Calculated properties

According to PBEsol + dilute-defect thermodynamics, a Cu vacancy in CuAl (C2/m) (Cu site, Wyckoff position 4i, nearest neighbor Al at 2.38 Å, β = 125°) (remark: not checked against measurements) has a low-T effective defect formation energy, E_f^eff, for the on-stoichiometry crystal of 0.55 eV.
At the r2SCAN + dilute-defect thermodynamics level, an Al vacancy in Al3Ta (I4/mmm) (Al site (2b) in the TiAl3-type structure) (remark: not checked against measurements) shows a low-T effective defect formation energy, E_f^eff, for the on-stoichiometry crystal of 1.59 eV.
According to r2SCAN + dilute-defect thermodynamics, interstitial Al in Al5W (P6322) (remark: not checked against measurements; a host atom left its site as it relaxed; may not be converged with the cell's size; may depend on the cell's size) has a low-T effective defect formation energy, E_f^eff, for the on-stoichiometry crystal of 4.67 eV.
At the r2SCAN + dilute-defect thermodynamics level, antisite Si on the Rh sublattice in Rh2Si (Pnma) (Rh 4c site with nearest-neighbor Si at 2.47 Å) (remark: not checked against measurements) shows a low-T effective defect formation energy, E_f^eff, for the on-stoichiometry crystal of 2.81 eV.
According to PBEsol + dilute-defect thermodynamics, interstitial Al in Al4Ca (I4/mmm) (remark: not checked against measurements) has a low-T effective defect formation energy, E_f^eff, for the on-stoichiometry crystal of 1.67 eV.
According to r2SCAN + dilute-defect thermodynamics, a Ni vacancy in NiAl (Pm-3m) (remark: not checked against measurements) has a low-T effective defect formation energy, E_f^eff, for the on-stoichiometry crystal of 0.68 eV.
At the PBEsol + dilute-defect thermodynamics level, Al vacancy in Ni2Al3 (P-3m1) (the 2d Al site) (remark: not checked against measurements) shows a low-T effective defect formation energy, E_f^eff, for the on-stoichiometry crystal of 2.91 eV.
At the r2SCAN + dilute-defect thermodynamics level, Al on Mo's site in Al8Mo3 (C2/m) (the 4i Mo site, cell with β = 101°) (remark: not checked against measurements) shows a low-T effective defect formation energy, E_f^eff, for the on-stoichiometry crystal of 1.98 eV.
According to r2SCAN + dilute-defect thermodynamics, an Os vacancy in OsAl (Pm-3m) (remark: not checked against measurements) has a low-T effective defect formation energy, E_f^eff, for the on-stoichiometry crystal of 1.50 eV.
According to RPBE + dilute-defect thermodynamics, antisite W on the Si sublattice in W5Si3 (I4/mcm) (Si (4a) site) (remark: not checked against measurements) has a low-T effective defect formation energy, E_f^eff, for the on-stoichiometry crystal of 1.29 eV.
According to r2SCAN + dilute-defect thermodynamics, interstitial Ni in NiSi (Pnma) (remark: not checked against measurements) has a low-T effective defect formation energy, E_f^eff, for the on-stoichiometry crystal of 1.39 eV.
According to PBEsol + dilute-defect thermodynamics, Si vacancy in VSi2 (P6222) (remark: not checked against measurements) has a low-T effective defect formation energy, E_f^eff, for the on-stoichiometry crystal of 2.27 eV.
According to PBEsol + dilute-defect thermodynamics, a Cu vacancy in Cu3Al (Pmmn) (Cu 4e site, a < b) (remark: not checked against measurements) has a low-T effective defect formation energy, E_f^eff, for the on-stoichiometry crystal of 1.07 eV.
According to PBEsol + dilute-defect thermodynamics, a Ti vacancy in TiSi2 (Cmcm) (remark: not checked against measurements) has a low-T effective defect formation energy, E_f^eff, for the on-stoichiometry crystal of 1.03 eV.
At the RPBE + dilute-defect thermodynamics level, Si on Hf's site in Hf2Si (I4/mcm) (remark: not checked against measurements) shows a low-T effective defect formation energy, E_f^eff, for the on-stoichiometry crystal of 2.45 eV.
At the r2SCAN + dilute-defect thermodynamics level, an Al self-interstitial in Al2Lu (Fd-3m) (remark: not checked against measurements; a host atom left its site as it relaxed) shows a low-T effective defect formation energy, E_f^eff, for the on-stoichiometry crystal of 4.04 eV.
At the PBEsol + dilute-defect thermodynamics level, a Mo self-interstitial in Mo3Al (Pm-3n) (remark: not checked against measurements; may not be converged with the cell's size) shows a low-T effective defect formation energy, E_f^eff, for the on-stoichiometry crystal of 7.82 eV.
According to r2SCAN + dilute-defect thermodynamics, a Hf self-interstitial in Al3Hf (I4/mmm) (with one Al atom displaced from its lattice site, D0_22 structure) (remark: not checked against measurements; may not be converged with the cell's size) has a low-T effective defect formation energy, E_f^eff, for the on-stoichiometry crystal of 1.99 eV.
At the RPBE + dilute-defect thermodynamics level, a Cu vacancy in CuAl2 (I4/mcm) (remark: not checked against measurements) shows a low-T effective defect formation energy, E_f^eff, for the on-stoichiometry crystal of 0.84 eV.
According to PBEsol + dilute-defect thermodynamics, a Mo self-interstitial in MoSi2 (I4/mmm) (remark: not checked against measurements; a host atom left its site as it relaxed; may not be converged with the cell's size) has a low-T effective defect formation energy, E_f^eff, for the on-stoichiometry crystal of 8.80 eV.
According to r2SCAN + dilute-defect thermodynamics, a Ti vacancy in Al2Ti (Cmmm) (in the setting with a < b) (remark: not checked against measurements) has a low-T effective defect formation energy, E_f^eff, for the on-stoichiometry crystal of 1.39 eV.
According to PBEsol + dilute-defect thermodynamics, a Ta self-interstitial in TaSi2 (P6_222) (remark: not checked against measurements; may not be converged with the cell's size) has a low-T effective defect formation energy, E_f^eff, for the on-stoichiometry crystal of 6.90 eV.
At the RPBE + dilute-defect thermodynamics level, antisite Ni on the Al sublattice in Ni5Al3 (Cmmm) (2b Wyckoff site of Al, a shorter than b) (remark: not checked against measurements) shows a low-T effective defect formation energy, E_f^eff, for the on-stoichiometry crystal of 0.43 eV.
At the r2SCAN + dilute-defect thermodynamics level, interstitial Ru in RuAl (Pm-3m) (remark: not checked against measurements; a host atom left its site as it relaxed; may not be converged with the cell's size) shows a low-T effective defect formation energy, E_f^eff, for the on-stoichiometry crystal of 5.49 eV.